Relaxed structures from a DFT study of Si on Ga's site at the P core of the 90° Shockley partial in GaP (F-43m)

They can include metastable forms and reference structures, such as a clean host or a free molecule. Learned potentials proposed many of the starting structures, and made any amorphous part.

The defect in the dipole's cell (Ga287P288Si, charge -1), relaxed in r2SCAN:
576
Lattice="18.8726 -18.9398 0.0166 21.1277 18.9398 -0.0294 0 0 15.4207" pbc="T T T"
Ga 17.305 -12.221 0.008
P 10.555 -9.87 0.013
P 17.278 -9.854 0.007
P 23.921 -9.837 0.005
Ga 19.509 -9.069 0.008
P 19.547 -6.705 0.009
P 26.156 -6.721 0.014
Ga 28.365 -5.962 0.006
Ga 8.267 -5.878 0.011
Ga 15.1 -5.902 0.001
Ga 21.774 -5.912 0.011
P 21.904 -3.552 0.003
P 8.178 -3.516 0.01
P 15.228 -3.541 -0.001
Ga 3.659 -2.754 0.007
Ga 17.498 -2.756 0.006
Ga 24.126 -2.734 0.017
P 17.825 -0.407 0.007
P 24.4 -0.392 0.007
Ga 1.062 0.399 0.009
Ga 7.594 0.393 0.047
Ga 20.053 0.406 -0.004
P 34.084 2.715 -0.002
P 20.332 2.76 0.004
P 13.811 2.89 -0.005
Ga 16.004 3.607 0.003
Ga 22.575 3.558 0.003
P 29.422 5.832 0.018
P 16.075 5.949 0.005
P 22.683 5.92 0.001
Ga 18.28 6.722 -0.001
Ga 24.926 6.699 0.004
Ga 31.666 6.67 -0.013
P 11.669 9.06 -0.013
P 18.298 9.075 -0.003
P 24.958 9.067 -0.004
Ga 13.881 9.818 0.018
Ga 20.508 9.868 -0.01
Ga 27.195 9.86 0.001
P 20.467 12.228 -0.019
P 27.167 12.231 -0.013
Ga 16.055 12.951 -0.016
Ga 22.682 13.02 -0.019
Ga 18.132 16.151 -0.024
P 3.308 -0.399 0.064
Ga 29.387 3.423 0.056
P 13.857 12.163 0.05
Ga 30.653 -2.864 0.154
Ga 13.385 0.59 0.236
P 31.232 -0.583 0.671
Ga 11.162 0.587 1.296
P 33.3 -0.595 1.61
P 11.774 -3.428 1.788
P 10.552 2.834 1.827
P 16.33 -16.169 1.927
Ga 18.544 -15.369 1.935
P 18.43 -13.01 1.933
P 25.042 -12.979 1.914
Ga 13.909 -12.257 1.933
Ga 20.647 -12.223 1.934
P 13.909 -9.868 1.93
P 20.614 -9.862 1.933
P 27.219 -9.857 1.919
Ga 16.154 -9.07 1.936
Ga 22.827 -9.067 1.936
Ga 29.437 -9.126 1.923
Ga 9.439 -9.032 1.944
P 29.426 -6.787 1.927
P 16.196 -6.697 1.942
P 22.856 -6.71 1.937
P 9.452 -6.633 1.934
Ga 18.443 -5.914 1.939
Ga 25.071 -5.934 1.939
Ga 11.711 -5.816 1.872
P 18.573 -3.55 1.944
P 25.16 -3.574 1.938
P 4.828 -3.529 1.943
Ga 33.731 -2.912 1.901
Ga 27.361 -2.79 1.94
Ga 14.125 -2.697 1.907
Ga 20.821 -2.748 1.935
P 21.088 -0.392 1.945
P 27.643 -0.444 1.886
Ga 23.327 0.417 1.924
Ga 37.796 0.414 1.897
P 4.073 2.764 1.919
P 17.04 2.758 1.931
P 23.679 2.763 1.933
Ga 32.832 3.429 1.914
Ga 25.97 3.512 1.924
Ga 6.242 3.613 1.889
Ga 19.254 3.556 1.935
Ga 12.715 3.674 1.901
P 32.788 5.835 1.91
P 19.361 5.917 1.928
P 26.05 5.89 1.928
P 12.763 6.003 1.926
Ga 8.369 6.744 1.876
Ga 14.981 6.717 1.932
Ga 21.581 6.715 1.928
Ga 28.31 6.661 1.948
P 14.987 9.058 1.941
P 21.615 9.079 1.921
P 28.335 9.058 1.928
Ga 17.191 9.844 1.927
Ga 23.842 9.872 1.921
P 17.155 12.196 1.92
P 23.814 12.238 1.913
Ga 19.352 13 1.912
Ga 26.044 13.045 1.917
P 19.244 15.357 1.898
Ga 21.435 16.166 1.899
P 21.138 18.529 1.907
Ga 31.629 -6.047 2.015
Ga 7.061 -2.683 1.976
P 14.632 -0.381 1.981
Ga 4.454 0.408 1.977
Ga 16.828 0.395 1.959
P 30.479 2.642 2.039
P 31.56 -3.712 2.114
P 6.74 -0.327 2.098
Ga 29.828 0.348 2.314
P 11.315 -0.348 3.523
P 36.613 -0.412 3.74
Ga 34.312 0.384 3.664
P 12.815 -6.633 3.833
P 28.322 -3.763 3.842
P 34.832 -3.618 3.844
Ga 10.758 -2.642 3.769
Ga 1.089 0.404 3.843
Ga 26.594 0.377 3.79
P 34.053 2.734 3.815
P 13.74 2.769 3.819
P 7.282 2.891 3.838
Ga 36.3 3.55 3.814
Ga 9.478 3.66 3.771
P 9.467 6 3.798
Ga 31.676 6.674 3.846
Ga 11.67 6.754 3.849
P 24.978 9.088 3.846
Ga 20.498 9.853 3.85
Ga 27.219 9.9 3.848
P 20.462 12.214 3.841
P 27.222 12.29 3.839
Ga 16.049 12.966 3.847
Ga 22.675 13.008 3.839
P 22.559 15.368 3.829
Ga 18.12 16.17 3.806
P 19.653 -16.175 3.861
Ga 21.857 -15.377 3.867
P 15.068 -13.024 3.855
P 21.747 -13.019 3.862
Ga 17.302 -12.23 3.858
Ga 23.95 -12.228 3.857
P 10.559 -9.867 3.867
P 17.278 -9.864 3.86
P 23.909 -9.875 3.86
Ga 19.508 -9.076 3.861
Ga 26.116 -9.11 3.852
Ga 12.793 -9.027 3.85
P 26.117 -6.77 3.862
P 19.548 -6.713 3.862
Ga 28.335 -6.081 3.862
Ga 15.082 -5.873 3.868
Ga 21.772 -5.914 3.863
Ga 8.34 -5.772 3.868
P 21.892 -3.554 3.863
P 15.181 -3.503 3.878
P 8.361 -3.358 3.872
Ga 3.639 -2.765 3.861
Ga 24.114 -2.758 3.865
Ga 17.472 -2.74 3.873
P 3.313 -0.405 3.863
P 17.805 -0.391 3.931
P 24.376 -0.403 3.853
Ga 13.525 0.389 3.892
Ga 20.048 0.407 3.897
P 27.068 2.712 3.881
P 20.339 2.762 3.864
Ga 15.951 3.542 3.853
Ga 22.581 3.565 3.859
P 16.047 5.901 3.857
P 22.692 5.93 3.855
P 29.424 5.854 3.903
Ga 18.259 6.693 3.856
Ga 24.937 6.712 3.851
P 11.662 9.091 3.853
P 18.287 9.051 3.851
Ga 13.887 9.805 3.873
P 13.869 12.14 3.9
Ga 29.401 3.46 3.961
Ga 30.443 -2.919 4.059
Ga 7.731 0.584 4.098
P 29.871 -0.615 4.593
Ga 9.948 0.58 5.166
P 27.822 -0.598 5.545
P 33.454 -0.463 5.628
Ga 37.73 0.398 5.691
P 10.52 2.828 5.683
Ga 8.372 6.737 5.741
P 19.23 15.371 5.742
P 21.123 18.54 5.727
P 16.302 -16.179 5.775
Ga 18.526 -15.382 5.785
P 18.42 -13.019 5.789
P 25.04 -12.978 5.798
Ga 13.947 -12.216 5.784
Ga 20.639 -12.232 5.79
P 20.607 -9.869 5.791
P 27.221 -9.857 5.78
P 13.927 -9.841 5.775
Ga 16.169 -9.06 5.786
Ga 22.82 -9.075 5.786
Ga 29.435 -9.11 5.804
Ga 9.441 -9.03 5.794
P 29.429 -6.773 5.811
P 16.21 -6.694 5.783
P 22.848 -6.719 5.791
P 9.452 -6.634 5.794
Ga 25.064 -5.955 5.791
Ga 31.64 -6.047 5.839
Ga 18.454 -5.913 5.79
Ga 11.709 -5.817 5.779
P 4.806 -3.556 5.781
P 18.585 -3.553 5.79
P 25.139 -3.603 5.794
P 11.763 -3.426 5.779
Ga 27.35 -2.903 5.772
Ga 33.733 -2.827 5.759
Ga 7.023 -2.698 5.782
Ga 14.086 -2.676 5.829
Ga 20.83 -2.75 5.795
P 21.145 -0.398 5.804
Ga 4.301 0.399 5.821
Ga 23.375 0.419 5.796
P 4.067 2.768 5.783
P 17.02 2.757 5.79
P 23.677 2.77 5.791
Ga 19.247 3.547 5.788
Ga 25.946 3.548 5.784
Ga 32.922 3.536 5.785
Ga 6.245 3.613 5.788
Ga 12.72 3.585 5.752
P 12.748 5.943 5.767
P 19.356 5.912 5.785
P 26.044 5.916 5.786
P 32.844 5.908 5.769
Ga 14.964 6.69 5.784
Ga 21.58 6.707 5.783
Ga 28.297 6.703 5.804
P 14.982 9.034 5.793
P 21.613 9.07 5.778
P 28.33 9.085 5.783
Ga 17.186 9.831 5.776
Ga 23.842 9.856 5.776
P 17.155 12.183 5.766
P 23.807 12.222 5.766
Ga 19.347 13.008 5.762
Ga 26.033 13.024 5.763
Ga 21.427 16.176 5.75
P 31.606 -3.711 5.897
P 6.487 -0.382 5.857
Ga 16.671 0.404 5.851
P 30.687 2.699 5.888
P 14.378 -0.323 5.951
Ga 31.313 0.397 6.133
P 9.797 -0.371 7.373
Ga 34.528 0.351 7.547
Ga 10.404 -2.665 7.617
P 36.744 -0.422 7.648
Ga 26.847 0.388 7.641
Ga 9.493 3.632 7.627
P 19.64 -16.176 7.717
Ga 21.844 -15.377 7.721
P 15.072 -13.016 7.715
P 21.749 -13.013 7.719
Ga 17.303 -12.223 7.719
Ga 23.945 -12.187 7.713
P 10.561 -9.856 7.724
P 17.279 -9.855 7.718
P 23.922 -9.836 7.714
Ga 19.509 -9.069 7.719
Ga 26.137 -9.065 7.706
Ga 12.804 -9.05 7.707
P 12.845 -6.671 7.688
P 19.55 -6.704 7.722
P 26.162 -6.712 7.718
Ga 8.267 -5.877 7.723
Ga 15.105 -5.898 7.714
Ga 21.778 -5.91 7.721
Ga 28.378 -5.95 7.737
P 28.44 -3.588 7.747
P 34.829 -3.642 7.681
P 8.178 -3.516 7.722
P 15.235 -3.538 7.713
P 21.908 -3.546 7.725
Ga 3.656 -2.755 7.718
Ga 17.507 -2.753 7.724
Ga 24.139 -2.747 7.72
P 17.836 -0.404 7.724
P 24.541 -0.402 7.656
Ga 1.054 0.398 7.72
Ga 20.07 0.403 7.719
P 27.112 2.736 7.682
P 34.077 2.704 7.693
P 7.334 2.778 7.695
P 20.338 2.76 7.718
P 13.81 2.892 7.706
Ga 16.002 3.611 7.716
Ga 22.581 3.559 7.72
Ga 36.299 3.556 7.689
P 22.686 5.921 7.715
P 29.43 5.875 7.72
P 9.461 5.974 7.664
P 16.073 5.952 7.717
Ga 11.669 6.727 7.695
Ga 18.278 6.725 7.711
Ga 24.931 6.693 7.722
Ga 31.679 6.688 7.7
P 11.661 9.069 7.71
P 18.296 9.078 7.709
P 24.96 9.063 7.71
Ga 13.883 9.797 7.719
Ga 20.506 9.87 7.702
Ga 27.195 9.862 7.715
P 13.863 12.132 7.74
P 20.465 12.23 7.693
P 27.168 12.233 7.7
Ga 16.05 12.951 7.689
Ga 22.681 13.02 7.692
P 22.568 15.38 7.68
Ga 18.121 16.151 7.675
P 3.302 -0.4 7.774
Ga 7.595 0.393 7.759
Ga 29.42 3.488 7.762
Ga 30.67 -2.895 7.88
Ga 13.383 0.593 7.949
P 31.268 -0.601 8.299
Ga 11.161 0.588 9.008
P 33.312 -0.597 9.315
P 11.774 -3.427 9.499
P 10.551 2.834 9.538
P 16.318 -16.174 9.637
Ga 18.534 -15.372 9.645
P 18.428 -13.012 9.644
P 25.041 -12.976 9.626
Ga 13.911 -12.256 9.644
Ga 20.646 -12.222 9.645
P 13.913 -9.867 9.641
P 20.617 -9.86 9.644
P 27.216 -9.852 9.63
Ga 16.157 -9.068 9.648
Ga 22.831 -9.062 9.645
P 22.867 -6.703 9.647
P 9.453 -6.633 9.646
Ga 25.083 -5.92 9.643
Ga 11.712 -5.815 9.583
P 25.193 -3.56 9.649
Ga 33.73 -2.915 9.619
Ga 14.126 -2.695 9.617
P 21.16 -0.392 9.641
P 27.722 -0.431 9.635
Ga 23.436 0.403 9.612
Ga 37.756 0.404 9.6
P 4.072 2.765 9.63
P 17.041 2.762 9.642
P 23.704 2.757 9.637
Ga 32.824 3.424 9.619
Ga 6.241 3.614 9.601
Ga 19.255 3.559 9.645
Ga 12.713 3.676 9.612
P 32.795 5.835 9.617
P 19.36 5.92 9.639
P 26.062 5.878 9.643
P 12.762 6.004 9.637
Ga 8.367 6.747 9.588
Ga 14.98 6.719 9.645
Ga 21.582 6.716 9.64
P 21.614 9.08 9.633
P 28.337 9.061 9.641
Ga 17.187 9.851 9.637
Ga 23.842 9.871 9.633
P 17.147 12.203 9.63
P 23.813 12.238 9.624
Ga 19.345 13.006 9.621
Ga 26.042 13.044 9.629
P 19.233 15.363 9.605
Ga 21.425 16.169 9.606
P 21.112 18.53 9.608
Ga 29.428 -9.11 9.654
Ga 9.442 -9.031 9.658
P 29.418 -6.768 9.672
P 16.202 -6.694 9.654
Ga 31.642 -6.094 9.701
Ga 18.45 -5.91 9.652
P 4.826 -3.529 9.654
P 18.59 -3.546 9.662
Ga 27.403 -2.77 9.678
Ga 7.059 -2.683 9.687
Ga 20.844 -2.743 9.657
P 14.633 -0.38 9.691
Ga 4.449 0.408 9.687
Ga 16.829 0.398 9.669
P 30.481 2.675 9.713
Ga 25.995 3.493 9.659
Ga 28.316 6.666 9.667
P 14.985 9.06 9.654
P 31.594 -3.79 9.796
P 6.736 -0.327 9.809
Ga 29.915 0.368 9.939
P 11.314 -0.348 11.233
Ga 34.263 0.35 11.403
P 12.816 -6.634 11.543
Ga 10.757 -2.642 11.479
P 36.606 -0.41 11.465
Ga 1.073 0.403 11.546
P 34.029 2.714 11.528
P 13.741 2.768 11.527
P 7.282 2.891 11.548
Ga 36.276 3.534 11.527
Ga 9.478 3.662 11.482
P 9.467 6.002 11.508
P 20.457 12.217 11.549
Ga 22.671 13.011 11.548
P 22.553 15.37 11.536
Ga 18.12 16.18 11.522
P 19.649 -16.173 11.57
Ga 21.854 -15.374 11.576
P 15.064 -13.034 11.567
P 21.75 -13.014 11.572
Ga 17.297 -12.234 11.57
Ga 23.953 -12.217 11.568
P 10.561 -9.873 11.578
P 17.28 -9.866 11.571
P 23.919 -9.86 11.57
Ga 19.511 -9.073 11.572
Ga 26.129 -9.089 11.563
Ga 12.793 -9.029 11.561
P 19.558 -6.709 11.574
P 26.139 -6.74 11.571
Ga 28.343 -5.99 11.607
Ga 15.082 -5.873 11.577
Ga 21.785 -5.908 11.573
Ga 8.339 -5.773 11.579
P 34.833 -3.608 11.568
P 15.182 -3.502 11.587
P 21.931 -3.548 11.586
P 8.359 -3.359 11.582
Ga 3.634 -2.764 11.57
Ga 17.474 -2.738 11.58
Ga 24.16 -2.735 11.575
P 3.302 -0.404 11.57
P 17.821 -0.39 11.629
P 24.447 -0.394 11.572
Ga 26.72 0.314 11.641
Ga 13.524 0.389 11.6
Ga 20.073 0.405 11.583
P 27.09 2.682 11.615
P 20.347 2.762 11.567
Ga 15.95 3.545 11.563
Ga 22.592 3.555 11.564
P 29.429 5.843 11.614
P 16.046 5.906 11.57
P 22.697 5.923 11.561
Ga 18.257 6.696 11.565
Ga 24.942 6.705 11.562
Ga 31.678 6.664 11.558
Ga 11.671 6.753 11.561
P 11.666 9.089 11.567
P 18.285 9.055 11.56
P 24.979 9.083 11.556
Ga 13.889 9.81 11.591
Ga 20.496 9.857 11.559
Ga 27.22 9.896 11.562
P 13.869 12.142 11.617
P 27.222 12.287 11.551
Ga 16.046 12.978 11.561
P 28.358 -3.627 11.67
Ga 30.573 -2.847 11.708
P 30.959 -0.607 11.7
Ga 29.406 3.441 11.669
Ga 7.73 0.584 11.808
Ga 9.948 0.58 12.875
Ga 37.732 0.394 13.404
P 10.521 2.827 13.392
P 21.127 18.542 13.443
P 16.297 -16.18 13.487
Ga 18.522 -15.382 13.495
P 18.422 -13.017 13.499
P 25.042 -12.975 13.507
Ga 13.937 -12.228 13.494
Ga 20.642 -12.226 13.5
P 20.616 -9.86 13.501
P 27.225 -9.852 13.489
P 13.924 -9.85 13.485
Ga 16.165 -9.064 13.495
Ga 22.831 -9.061 13.496
Ga 29.438 -9.105 13.509
Ga 9.44 -9.037 13.504
P 29.441 -6.764 13.519
P 16.209 -6.697 13.492
P 22.867 -6.698 13.504
P 9.451 -6.639 13.504
Ga 18.453 -5.914 13.498
Ga 25.093 -5.943 13.505
Ga 11.707 -5.82 13.489
P 4.804 -3.556 13.489
P 18.585 -3.554 13.496
P 25.237 -3.565 13.52
P 11.761 -3.428 13.488
Si 27.372 -2.76 13.523
Ga 33.751 -2.799 13.494
Ga 7.021 -2.698 13.49
Ga 14.083 -2.677 13.536
Ga 20.83 -2.749 13.498
P 27.839 -0.586 13.516
P 21.136 -0.398 13.503
P 33.528 -0.442 13.458
Ga 4.297 0.399 13.526
Ga 16.675 0.404 13.549
Ga 23.366 0.414 13.49
P 4.067 2.769 13.491
P 17.021 2.757 13.496
P 23.678 2.765 13.499
Ga 19.248 3.546 13.491
Ga 25.954 3.537 13.503
Ga 32.897 3.502 13.499
Ga 6.245 3.615 13.497
Ga 12.723 3.581 13.461
P 12.752 5.938 13.474
P 19.357 5.911 13.491
P 26.045 5.908 13.498
P 32.835 5.884 13.484
Ga 8.374 6.74 13.45
Ga 14.964 6.695 13.499
Ga 21.581 6.705 13.488
Ga 28.3 6.684 13.517
P 14.982 9.043 13.513
P 21.612 9.069 13.484
P 28.331 9.072 13.495
Ga 17.187 9.835 13.487
Ga 23.84 9.858 13.482
P 17.154 12.186 13.478
P 23.806 12.223 13.473
Ga 19.345 13.011 13.474
Ga 26.032 13.025 13.472
P 19.231 15.372 13.456
Ga 21.427 16.177 13.462
Ga 31.649 -6.018 13.56
P 31.619 -3.686 13.612
P 6.484 -0.382 13.564
P 30.659 2.655 13.6
P 14.381 -0.324 13.656
Ga 31.263 0.337 13.773
P 9.797 -0.372 15.082
Ga 10.403 -2.666 15.326
Ga 26.669 0.319 15.321
Ga 34.593 0.382 15.317
Ga 9.494 3.631 15.336
P 19.641 -16.176 15.425
Ga 21.845 -15.377 15.43
P 15.074 -13.011 15.426
P 21.75 -13.013 15.428
Ga 23.945 -12.188 15.422
Ga 12.798 -9.057 15.416
Ga 26.137 -9.075 15.417
P 12.841 -6.677 15.396
P 28.403 -3.576 15.394
P 34.842 -3.646 15.401
P 36.786 -0.421 15.39
P 27.069 2.682 15.406
P 7.334 2.779 15.403
Ga 36.304 3.565 15.401
P 9.463 5.974 15.372
Ga 11.674 6.72 15.399
P 22.571 15.38 15.39
